First-principles data

MgCo2Pb [P4/mmm, tetragonal] / PBEsol / electronic DOS in a window of about ±0.2 eV centered on the Fermi energy: 0.623 states/eV per atom / ⟨vF⟩: 2.273 10⁵ m/s / arithmetic mean of the Voigt and Reuss shear moduli: 63.21 GPa / Young's modulus (Voigt–Reuss–Hill average): 162.9 GPa / elastic modulus C11: 209.7 GPa / elastic modulus C12: 64.97 GPa
Ta2Ni5Pd5 [Pmmm], -1% uniaxial strain along [010] / PBEsol / average volume per atom: 13.2 A^3/atom
Ba2TiO3H [Immm, orthorhombic] / r2SCAN / elastic-constant Debye temperature TD: 379.5 K
CrInF6 [R-3, rhombohedral] / HLE16 / largest single-site spin moment (m_max): 3.133 μB / E_MCA (positive: easy axis, negative: easy plane): -0.002 meV per atom / magnetocrystalline anisotropy energy density (positive for an easy axis): -0.021 MJ/m³ / μ_orb of the most magnetic element: -0.038 μB
Ru4Cu3Al3 [Cm, monoclinic] / optB88-vdW (remark: doubtful: it includes the strain energy of another functional's geometry) / E_f: -0.13 eV per atom
LaYBi2 [P4/mmm, tetragonal] / HSE06 / computed energy band gap: 0.00 eV
PbZnS2O8 [P-3] / r2SCAN / average volume per atom: 12.5 A^3/atom
AgCuAl2S4 [I-42m, tetragonal], (001) plane strained biaxially by +1% / HSE06 / average volume per atom: 20.0 A^3/atom